Calculated properties

- Ni₆NbMo₂SbO₁₇ [R3]: r²SCAN+U+rVV10 shear modulus 48 GPa, Young's modulus 122 GPa
- Hf₂N₂Te [P4₂/mmc], elements: metals: r2SCAN (remark: another defect is cheaper) energy of the cheapest swap of two unlike atoms 9.42 eV
- Bi₂CdS₄ [C2/m]: r²SCAN+rVV10 density 6.41 g/cm³, energy above competing phases -2 meV/atom, cohesive energy 3.23 eV/atom
- Ca₂FeCr₂TiO₈ [Pmn2₁]: r2SCAN shear modulus 104 GPa, Young's modulus 263 GPa
- defect chalcopyrite CdAl2Se4 [I-4]: r²SCAN+rVV10 shear modulus 21 GPa, Young's modulus 55 GPa
- Rb₂Ba₃Si₄Te₄O₂₄ [R3̄]: HSE06 calculated band gap 5.25 eV
- LiCo3Ga4 [Im-3m]: HSE06 calculated band gap 0.00 eV
- Sn₈W₈O₃₃ [P1]: r²SCAN+U density 7.33 g/cm³, energy above competing phases 50 meV/atom
- Ta₂Ni₇Te [I4mm]: r²SCAN+rVV10 magnetic moment 0.00 μB per atom
- Li3V4O12 [P-1], (01-5) surface: HSE06, as a correction to r²SCAN+rVV10 (remark: about 0.6 eV more on a face of like energy; a learned potential puts a cut that couldn't be used 0.10 J/m² lower) ionisation energy by HSE06 7.28 eV, electron affinity by HSE06 at the most stable face 4.91 eV
- ScAl₇O₁₂ [R3c]: r2SCAN density 3.98 g/cm³, energy above competing phases 47 meV/atom, cohesive energy 6.49 eV/atom
- Pd₁₅PtGe₅Te₆ [Cm]: r2SCAN formation energy -0.41 eV per atom
- CsSc₃HfS₆ [P2₁/m]: r2SCAN surface energy of the lowest termination of the easiest face 0.20 J/m², work function of the lowest termination of the easiest face 0.77 eV
- Bi₃₁RuO₄₈ [R3]: r2SCAN formation energy -1.22 eV per atom
- Fe2N [Pnnm]: r2SCAN magnetic moment 0.00 μB per atom; vs experiment: Fe2N (ζ, Pbcn): saturation moment per atom = 0.033 μB
- Pb₂La₂O₇ [Fd3̄m]: r²SCAN+rVV10 formation energy -2.39 eV per atom